Simulation summary

- WCu2Ni [Pmmm]: HSE06 DOS within ~0.2 eV of E_F 0.462 states/eV per atom, polycrystalline shear modulus in the Voigt-Reuss-Hill approximation 46.11 GPa, Young's modulus E in the Hill approximation 128.4 GPa, Hill-averaged Poisson ratio 0.393, longitudinal sound velocity v_l (polycrystalline) 4.609 km s⁻¹, speed of sound (shear waves, polycrystal) 1.939 km s⁻¹
- GaVO4 (gallium vanadate) [Cmcm]: PET-MAD-S 1.6 (machine-learned potential) (remark: without LO-TO splitting) maximum zone-center phonon frequency (no LO-TO splitting) 957 1/cm
- ZrGeO4 (zirconium germanate) [C2/m]: HSE06 formation energy from the elements -2.56 eV/atom
- InSb2O4Br [P4/mmm]: evGW0@r2SCAN calculated min. direct gap 2.717 eV, 50th-percentile optical transition energy 6.742 eV